DFT results

DFT-r2SCAN gives Cd2AuSbS4 (P-3m1) a density of 5.32 g/cm^3, an energy above the convex hull of competing phases of 56 meV/atom and a cohesive energy per atom of 2.96 eV atom⁻¹.
DFT-r2SCAN gives LaFe4Si2 (I4/mmm, #139) a density of 6.82 g/cm^3, an energy above the convex hull of competing phases of 224 meV/atom, a cohesive energy per atom of 4.73 eV atom⁻¹ and a density of states at the Fermi level of 0.37 per eV per atom.
r2SCAN+rVV10 predicts that Ba4Sb2S (I-42d, #122) has a density of 5.15 g/cm^3, an energy above the convex hull of competing phases of 29 meV/atom and a cohesive energy per atom of 4.12 eV atom⁻¹.
DFT-r2SCAN predicts that CeMnSe3 (Pnma, #62) has a density of 6.07 g/cm^3, a cohesive energy per atom of 4.47 eV atom⁻¹ and a density of states at the Fermi level of 0.739 per eV per atom.
DFT-r2SCAN predicts that Sc3GaO4 (R-3) has a density of 4.34 g/cm^3, an energy above the convex hull of competing phases of 87 meV/atom, a cohesive energy per atom of 6.50 eV atom⁻¹ and a density of states at the Fermi level of 0.06 per eV per atom.
DFT-r2SCAN gives CaCu3Co2Ge2O12 (Pn-3, #201) a density of 6.22 g/cm^3, a cohesive energy per atom of 4.70 eV atom⁻¹ and a density of states at the Fermi level of 0.093 per eV per atom.
DFT-r2SCAN predicts that Zr2W3B3 (C2/m, #12) has a density of 12.04 g/cm^3, an energy above the convex hull of competing phases of 101 meV/atom, a cohesive energy per atom of 7.25 eV atom⁻¹ and a density of states at the Fermi level of 0.26 per eV per atom.
DFT-r2SCAN predicts that Cr2ReC (R-3m, #166) (spin-unpolarized) has a density of 11.57 g/cm^3, a cohesive energy per atom of 5.45 eV atom⁻¹ and a density of states at the Fermi level of 0.771 per eV per atom.